Simulation summary

PET-OMat-S (machine-learned potential) predicts that Al2PAs (space group R-3m) (+2.4% biaxial strain in the (0001) plane, other dimensions held) has an energy relative to the unstrained cell of 13.04 meV/atom and a mean in-plane stress, positive in tension of 4.612 GPa.

LDA predicts that Ba3SrNb2O9 (space group P-3m1, No. 164) ((0001) in-plane biaxial strain of -2.4%) has an energy relative to the unstrained cell of 11.19 meV/atom and a mean in-plane stress, positive in tension of -5.158 GPa.

PBEsol gives Bi2OS2 (space group Ibam, No. 72) (applied [100]–[001] shear of +1.5%) an energy relative to the unstrained cell of 0.314 meV/atom and a shear stress of 0.318 GPa.

r2SCAN gives ZrSiC2 (space group P63mc) (-2.25% biaxial strain in the (0001) plane, other dimensions held) an energy relative to the unstrained cell of 16.81 meV/atom and a mean in-plane stress, positive in tension of -9.345 GPa.

TM gives ScAg3As2O8 (space group C2/m) (+3% uniaxial strain along [010], other dimensions held) an energy relative to the unstrained cell of 4.882 meV/atom and a uniaxial stress, positive in tension of 4.268 GPa.

PET-OMat-S (machine-learned potential) predicts that L12 CoPt3 ((001) in-plane biaxial strain of -3%) has an energy relative to the unstrained cell of 24.33 meV/atom and a mean in-plane stress, positive in tension of -9.562 GPa.

HSE06 gives LaAuSn (space group P63mc, No. 186) ((0001) in-plane biaxial strain of -1%) an energy relative to the unstrained cell of 2.565 meV/atom and a mean in-plane stress, positive in tension of -1.518 GPa.

MACE-MPA-0 (machine-learned potential) gives AuGeTe4 (space group C2/m, No. 12) ((010) in-plane biaxial strain of -2.4%) an energy relative to the unstrained cell of 3.822 meV/atom and a mean in-plane stress, positive in tension of -0.721 GPa.

r2SCAN+rVV10 gives HgSnSe (space group Cmme) (+2% biaxial strain in the (001) plane) (remark: doubtful) an energy relative to the unstrained cell of 7.413 meV/atom.

HSE06 predicts that CaScCu2Pb2 (space group P-3m1, No. 164) (ε_biax = +1.5% in the (0001) plane, all other strains zero) (remark: doubtful) has an energy relative to the unstrained cell of 5.118 meV/atom.

PBEsol predicts that B3As2Sb (space group P3m1, No. 156) ((10-10) in-plane biaxial strain of -0.75%) has an energy relative to the unstrained cell of 1.800 meV/atom and a mean in-plane stress, positive in tension of -2.428 GPa.

SevenNet-0 (machine-learned potential) predicts that Mg2Si (space group Fm-3m) (+2% biaxial strain in the (111) plane) has an energy relative to the unstrained cell of 4.449 meV/atom and a mean in-plane stress, positive in tension of 1.681 GPa.

LDA predicts that YGaN2 (space group P-4m2) (+1% uniaxial strain along [100]) has an energy relative to the unstrained cell of 0.554 meV/atom and a uniaxial stress, positive in tension of 1.403 GPa.

GFN1-xTB (tight binding) gives Ti6O (space group P-31m) (+3.6% uniaxial strain along [0001], other dimensions held) an energy relative to the unstrained cell of 16.91 meV/atom and a uniaxial stress, positive in tension of 7.872 GPa.

r2SCAN gives rhombohedral LaGaO3 (space group R-3c) (+3.6% uniaxial strain along [1-100], other dimensions held) an energy relative to the unstrained cell of 14.34 meV/atom and a uniaxial stress, positive in tension of 10.34 GPa.

LDA predicts that Al2TeSe4 (space group I4/m, No. 87) (uniaxial strain ∥ [110]: -1%) has an energy relative to the unstrained cell of 0.333 meV/atom and a uniaxial stress, positive in tension of -0.440 GPa.